{"compound": "CeSF", "space_group": "P4/nmm", "system": "(001) surface, 13.8 Å film", "method": "MACE-MPA-0 (machine-learned potential)", "γ_surf [J/m^2]": 0.3}
{"compound": "GaAl2N3", "space_group": "Cc", "system": "(010) surface, 14.1 Å film", "method": "SevenNet-0 (machine-learned potential)", "γ_surf [J/m^2]": 1.9}
{"compound": "Ta6VFe", "space_group": "I4/mmm", "system": "(100) surface, 11.2 Å film", "method": "GAM", "remark": "doubtful: it includes the strain energy of another functional's geometry", "γ_surf [J/m^2]": 3.1}
{"compound": "CuZnAs", "space_group": "P-3m1", "system": "(0001) slab, film thickness 21.6 Å", "method": "HSE06", "remark": "doubtful: it includes the strain energy of another functional's geometry", "γ_surf [J/m^2]": 0.7}